formula, space group, functional, mean density of states in a window of roughly ±0.4 eV centred on EF [states/eV per atom]
CoSi2 (cobalt disilicide), Cmce, PBEsol, 0.292